{"compound": "bare (1̄11) surface of monoclinic HfO₂", "system": "surface Hf atom (bonded to 6 O, and to N of the adsorbate; 1.4 Å below the adsorbate-free surface's top heavy atom; one of 2 alike) beside intact adsorbed N2H4, adsorbate coverage of 0.76 per nm²", "method": "PBEsol ΔSCF on r2SCAN+rVV10 geometries", "remark": "its lab check passed, but had no case like this; less sure for a transition metal in a compound", "core-level Hf 4f7/2 binding-energy shift (relative to the substrate's own line) [eV]": 0.07}